* Sc$_2$Se$_2$S [C2/m, monoclinic]: r2SCAN with spin–orbit coupling (remark: The undoped crystal's own electrons and holes change the coefficient by 10 μV/K or more up to 10¹⁸ per cm³ at 900 K, and the second set's often at heavier doping and lower temperature too. Those values hang on the gap, and on giving electrons and holes the same relaxation time. r2SCAN usually makes a gap too narrow. HSE06 gives these bands a gap of 1.41 eV) undoped electrical conductivity over relaxation time along the best-conducting direction at 600 K 0.0010 ×10¹⁸ per Ω m s, undoped electrical conductivity over relaxation time along the best-conducting direction at 900 K 0.037 ×10¹⁸ per Ω m s, second-largest principal value of intrinsic σ/τ at 600 K 0.00099 ×10¹⁸ per Ω m s, second-largest principal value of intrinsic σ/τ at 900 K 0.035 ×10¹⁸ per Ω m s, σ$_3$/τ (undoped, 600 K) 0.00089 ×10¹⁸ per Ω m s, σ$_3$/τ (undoped, 900 K) 0.031 ×10¹⁸ per Ω m s
* Cu$_2$HgSiTe$_3$S [Cm, monoclinic], for T = 300 K: r2SCAN+rVV10 100 × F$_{cubic}$/F$_{harmonic}$ at classical thermal displacements 23, four-phonon share of heat-carrying phonon scattering in per cent 28, 100 × κ$_C$/(κ$_P$ + κ$_C$) 6